DFT results

DFT (PBEsol) predicts that Pd<sub>3</sub>Au in I4/mmm (at a pressure of 8 GPa) has an electronic DOS in a window of about ±0.2 eV centered on the Fermi energy of 1.524 states/eV per atom and a ⟨v<sub>F</sub>⟩ of 2.564 10⁵ m/s.